First-principles data

## (0001)-oriented β-Si3N4 with 6.0 NH2 and 6.0 NH surface species per nm², band of the antisymmetric Si-N stretch of NH2 bonded to two Si (one mode per cell) at the reacting site after the step N-H* + MoCl5 → N-MoCl4* + HCl, 1.5 nm² surface cell
GGA-PBEsol results
remark: other bonds also changed, which the equation doesn't show; the product may have lower forms
average length of the stretching bonds: 1.829 angstrom

## iridium(111) carrying a quarter monolayer of oxygen in fcc hollows, (2×2), band of the C-C stretch of CH2 bonded to C and Ir (one mode per cell) at the reacting site after the step Ru(EtCp)2 → C14H17Ru* + H* (Ru(EtCp)2 dissociates at a C-H bond of an ethyl's CH3), 1.0 nm² surface cell
r²SCAN+rVV10 results
remark: the product may have lower forms
average length of the stretching bonds: 1.525 angstrom
Cartesian interatomic force constant along the bond: 16.6 eV/Å²
relative contribution of the named vibration to the band: 76 %

## (001) face of silicon (2×1 structure, rest of the surface covered with Cl), band of the Se-H stretch of weakly hydrogen-bonded SeH bonded to Si (one mode per cell) at the reacting site after the step H2Se(g) → SeH* + H* (at the two atoms of one dimer (bare Si and bare Si)), 2.4 nm² surface cell
r²SCAN+rVV10 results
remark: the product may have lower forms
average length of the stretching bonds: 1.473 angstrom
Cartesian interatomic force constant along the bond: 20.6 eV/Å²
H···Cl hydrogen bond distance: 2.65 angstrom

## Q³ α-cristobalite SiO2(101) surface (4.9 SiOH nm⁻²), band of the Si-O stretch of OH bonded to Hf and Si (one mode per cell) at the reacting site before the step O-HfCl3* + H2O2 → O-HfCl2(OOH)* + HCl (earlier: HfCl4 binds at O-H and loses Cl as HCl), 1.6 nm² surface cell
GGA-PBEsol results
average length of the stretching bonds: 1.685 angstrom

## clean Ge(001)-2×1, band of the Ge-H stretch of GeH bonded to B and two Ge (one mode per cell) at the reacting site after the step BH3(g) → BH2* + H* (at the two atoms of one dimer (bare Ge and bare Ge)), 2.6 nm² cell
r²SCAN+rVV10 results
remark: other bonds also changed, which the equation doesn't show; the product may have lower forms
average length of the stretching bonds: 1.552 angstrom
Cartesian interatomic force constant along the bond: 14.0 eV/Å²

## amorphous InGaZnO4 with 6.9 OH per nm², band of the symmetric Si-Cl stretch of Cl bonded to Si (the 2nd highest in wavenumber of 3 such; one mode per cell) at the reacting site before the step O-H* + O-Si(SiCl3)Cl2* → (O)2Si(SiCl3)Cl* + HCl (earlier: Si2Cl6 binds at O-H and loses Cl as HCl; SiCl3 = trichlorosilyl), 1.2 nm² cell
GGA-PBEsol results
remark: one small patch, and a learned potential made the glass
average length of the stretching bonds: 2.059 angstrom

## m-HfO2(-111) surface without adsorbates, band of the Si-O stretch of O bonded to two Hf and Si (mixed with the skeletal bend at Si bonded to three C and O; one mode per cell) at the reacting site after the step SiMe3Cl → SiMe3* + Cl*, 1.3 nm² surface cell
rev-vdW-DF2 results
remark: the product may have lower forms
average length of the stretching bonds: 1.692 angstrom

## bare Ru(0001), band of the Mo-O stretch of O bonded to Mo and Ru (one mode per cell) at the reacting site after the step MoO2Cl* → MoO2* + Cl* (earlier: MoO2Cl2 dissociates at its bond to Cl), 1.0 nm² cell
r²SCAN+rVV10 results
remark: the product may have lower forms
average length of the stretching bonds: 1.807 angstrom
Cartesian interatomic force constant along the bond: 26.1 eV/Å²

## AlN(10-10) surface with each top-layer Al capped by one NH2 and each top-layer N by one H, band of the antisymmetric N-H stretch of hydrogen-bonded NH2 bonded to Al (2 modes per cell) at the reacting site after the step N-H* + N-Hf(NH2)3* → (N)2Hf(NH2)2* + NH3 (earlier: HfCl4 binds at N-H and loses Cl as HCl, then NH3 replaces the grafted group's Cl with NH2, releasing HCl (three times)), 0.9 nm² surface cell
GGA-PBEsol results
remark: the product may have lower forms
average length of the stretching bonds: 1.022 angstrom